Task: estimate the HSE06 on r2SCAN geometries result for an O atom (bonded to 4 In; 3.28 Å from the defect) at an O vacancy with one H 2.3 Å away (charge -1; as H on metal; the missing O was bonded to 1 In, 2 Ga and 1 Zn; the metals nearest to the vacant site are Ga at 1.6 Å, In at 1.7 Å, Ga at 2.5 Å, Zn at 2.6 Å and In at 3.7 Å) in a-InGaZnO (In:Ga:Zn = 1:2:1) (remark: such values missed their lab check; a learned potential made the glass; metals trap two of the electrons, and in HSE06 such forms are almost never as stable as charge +1).
Answer: ¹⁷O C_Q -1.92 MHz

Task: estimate the r2SCAN meta-GGA result for a Ta vacancy in a stack of amorphous SiO2 between TaN(001) electrodes with 4.0 more O per nm² (in the electrode's outer plane at interface 1, at a site bonded to 5 N + 1 O, 8.0×10¹³ per cm²) (remark: one site in one model; includes another atom's leaving its site; not checked against measurements).
Answer: formation energy at the electrode's Fermi level (against bcc Ta) -0.07 eV

Q: What does HSE06 hybrid DFT give for Se on O's site in alpha-Al2O3 in R-3c (charge +4, Se relaxed off the site, like an interstitial beside a vacancy)?
A: The on-site force constant of Se along the softest direction is 9.4 eV/Å², the on-site force constant of Se along the intermediate principal axis is 32.8 eV/Å² and the largest eigenvalue of the on-site force-constant matrix of Se is 37.5 eV/Å².

Task: estimate the r2SCAN meta-GGA result for the H_i–V_Se center in 2H-tungsten diselenide (2H polytype, at the measured lattice, charge 0, Cs symmetry, atom: the defect's H, with 2 W as neighbours).
Answer: on-site force constant along the stiffest axis (all other atoms fixed) 5.30 eV/Å², on-site force constant along the intermediate principal axis (all other atoms fixed) 5.04 eV/Å², self-force constant along the softest principal axis with the rest of the lattice frozen 0.66 eV/Å² and ΔZPE (H − D, harmonic approximation) 50 meV

Q: What does r2SCAN on HSE06 geometries give for the Si_Ge–Hf_Ge center in alpha-quartz germanium dioxide (charge +1, spin 1/2, about C1 symmetry, nucleus: O with 1 Ge at 1.74 Å and 1 Hf at 1.91 Å, 3.1 Å from the atom with the most spin) (remark: HSE06, which gave the structure, may spread the hole too far; in a test radical the isotropic part was over 25% off the all-electron value)?
A: The isotropic hyperfine interaction with the oxygen-17 nucleus is -8.89 MHz and the ¹⁷O dipolar hyperfine coupling T (A∥ = a_iso + 2T) is -11.4 MHz.

Q: What does RPBE give for a single Pd adatom on Ti(0001) (remark: the same calculation in r2SCAN+rVV10 missed its lab check on barriers)?
A: The minimum activation energy for surface diffusion by hopping is 0.179 eV.

Task: estimate the r2SCAN+rVV10 result for a short-circuited stack of SrO-ended SrRuO3(001) bottom electrode, tetragonal P4mm BaTiO3 (001) film and SrO-ended SrVO3(001) top electrode (17 cation planes thick, ending in TiO2, cubic perovskite SrRuO3 and cubic perovskite SrVO3 strained to fit the film, abrupt single-domain model, polarized away from the top interface) (remark: not checked against measurements; a band edge is near the Fermi level in r2SCAN+rVV10, so carriers may spill into the film).
Answer: zero-field out-of-plane polarisation of the structure at the centre of the film 30.0 μC/cm2

Q: What does r2SCAN+rVV10 give for wurtzite GaN alloyed with Lu at 33.3% of the cation sites ((0001) film at +2% biaxial strain, one quasi-random Ga32Lu16N48 cell)?
A: The (Z*11 + Z*22)/2 of Ga, mean, with axis 3 along c is 2.75 e, the mean Z*∥(Ga), parallel to c is 2.81 e, the (Z*11 + Z*22)/2 of Lu, mean, with axis 3 along c is 2.83 e, the mean Z*∥(Lu), parallel to c is 3.32 e, the (Z*11 + Z*22)/2 of N, mean, with axis 3 along c is -2.77 e and the mean Z*∥(N), parallel to c is -2.98 e.